| Compound | Space group | Case | Functional | Near-Fermi-level density of states (DOS, window half-width ≈ 0.2 eV) [states/eV per atom] | Total energy per atom referenced to zero strain [meV per atom] | Uniaxial tensile stress (negative in compression) [GPa] |
|---|---|---|---|---|---|---|
| niobium cobalt nickel silicide (Nb3Co2NiSi3) | P3m1, No. 156 | -1% uniaxial strain along [0001] | DFT-PBEsol | 0.533 | 0.943 | -1.623 |